{"compound": "BiRbH6", "space_group": "Pmmm, #47", "system": "at 2.5 GPa", "method": "r2SCAN+D3(BJ)-ATM", "atomic volume [Å^3/atom]": 14.4}
{"compound": "CoMoNbTi", "space_group": "Imm2, #44", "method": "GGA-PBEsol", "remark": "without LO-TO splitting", "highest optical phonon frequency at Γ [cm-1]": 285}